Formula & Symmetry & Theory & Abbe number \\
\hline
Ba1 F3 & R-3m, no. 166 & r2SCAN shifted to the HSE06 gap & 3.6 \\